Calculated properties

HSE06 gives an Ir_Rh center in Nb6MnRh (Pm-3) (1 in 4) a near-Fermi-level density of states (DOS, window half-width ≈ 0.4 eV) of 0.577 states/eV per atom.

PBEsol gives ThOs2 (Fd-3m) a near-Fermi-level density of states (DOS, window half-width ≈ 0.4 eV) of 0.945 states/eV per atom.

HSE06 gives Ti4TaCo3 (P4/mmm) a near-Fermi-level density of states (DOS, window half-width ≈ 0.4 eV) of 0.717 states/eV per atom.

r2SCAN+SOC predicts that TiFeP (P-62m) has a near-Fermi-level density of states (DOS, window half-width ≈ 0.4 eV) of 0.652 states/eV per atom.